Simulation summary

At the PET-OMAD-S (machine-learned potential) level, TaRuRhAl in I-4m2 shows a lowest q = 0 optical phonon frequency ν_opt (minus sign if imaginary) of 155.8 cm⁻¹.
At the PET-OMat-S (machine-learned potential) level, zinc gallium germanide (Zn₄GaGe) in Pmmm (remark: doubtful: it relaxed to a cell whose proportions differ from the given one's by over 8%) shows a lowest q = 0 optical phonon frequency ν_opt (minus sign if imaginary) of 23.01 cm⁻¹.
According to vdW-DF2, CaF2-type NiSi₂ (uniaxially strained by +1% along [110]) has a lowest q = 0 optical phonon frequency ν_opt (minus sign if imaginary) of 255.0 cm⁻¹.
According to DFT (PBEsol), tetragonal Cu₂CdGeSe₄ has a lowest q = 0 optical phonon frequency ν_opt (minus sign if imaginary) of 44.16 cm⁻¹.
At the SevenNet-0+D3(BJ) (machine-learned potential) level, In₃Ga₃S₃Te₂Se in P31m shows a lowest q = 0 optical phonon frequency ν_opt (minus sign if imaginary) of 30.12 cm⁻¹.
At the DFT (r2SCAN) level, SnGeSi₄ in P3m1 shows a lowest q = 0 optical phonon frequency ν_opt (minus sign if imaginary) of 63.87 cm⁻¹, a direction-averaged lattice contribution to the thermal conductivity at 300 K of 49.20 W/(m K), a κ_lat ⊥ c at 300 K of 56.40 W/(m K), a phonon thermal conductivity along the c-axis at 300 K of 34.80 W/(m K) and a Tr(κ_L)/3 at 300 K with zero isotopic mass variance of 59.51 W/(m K).
According to rVV10, Pd₃SeS₅ in R3 has a lowest q = 0 optical phonon frequency ν_opt (minus sign if imaginary) of 123.2 cm⁻¹.
According to hybrid DFT (HSE06), B19 TiPt (+2% equibiaxial strain in (001), other strain components zero) has a lowest q = 0 optical phonon frequency ν_opt (minus sign if imaginary) of 68.28 cm⁻¹.
At the r2SCAN+rVV10 level, PbBrI in P2₁/m (under biaxial strain of +1% in the (100) plane) shows a lowest q = 0 optical phonon frequency ν_opt (minus sign if imaginary) of 14.47 cm⁻¹.
At the DFT (PBEsol) level, lithium copper sulfide (LiCuS) in F4̄3m shows a lowest q = 0 optical phonon frequency ν_opt (minus sign if imaginary) of 168.2 cm⁻¹ and a signed birefringence (n_ε − n_ω) of 0.000.
At the PET-MAD-S 1.6 (machine-learned potential) level, lutetium molybdenum oxide (Lu₂MoO₆) in I4̄2m shows a lowest q = 0 optical phonon frequency ν_opt (minus sign if imaginary) of 71.08 cm⁻¹.
According to MACE-MPA-0 (machine-learned potential), ruthenium silicide (Ru₂Si₃) in I4/mmm has a lowest q = 0 optical phonon frequency ν_opt (minus sign if imaginary) of 108.0 cm⁻¹.
At the DFT (r2SCAN) level, nickel boride (Ni₂B) in I4/mcm (uniaxially strained by +2.4% along [001]) shows a lowest q = 0 optical phonon frequency ν_opt (minus sign if imaginary) of 135.4 cm⁻¹.
At the DFT (PBEsol) level, Ba₄GeS₅ in I4 (under 2 GPa) shows a lowest q = 0 optical phonon frequency ν_opt (minus sign if imaginary) of -42.02 cm⁻¹, an average ε_∞ of 6.054, a direction-averaged n(0) of 2.461 and a signed birefringence (n_ε − n_ω) of -0.121.
According to DFT (PBEsol), Ga5Sb3Se3 in Pmm2 has a lowest q = 0 optical phonon frequency ν_opt (minus sign if imaginary) of 35.68 cm⁻¹.
According to MACE-MPA-0 (machine-learned potential), intermetallic SrAl₂PtPb in I4mm has a lowest q = 0 optical phonon frequency ν_opt (minus sign if imaginary) of 51.64 cm⁻¹.